DFT results

compound; space group; functional; number of electrons in occupied 5d states per Hf atom; centre of gravity of the occupied Hf 5d states with respect to the top of the valence band [eV]; number of electrons in occupied 3d states per Ni atom; centre of gravity of the occupied Ni 3d states with respect to the top of the valence band [eV]; number of electrons in occupied 5s states per In atom; centre of gravity of the occupied In 5s states with respect to the top of the valence band [eV]
monoclinic Hf2Ni2InSb; Pm; r2SCAN; 3.1; -2.32; 8.8; -2.31; 1.1; -6.03